Within r2SCAN+rVV10, an isolated Fe adatom on Cu(111) (remark: this method missed its lab check on barriers) is found to have a hopping barrier along the easiest diffusion direction of 0.054 eV.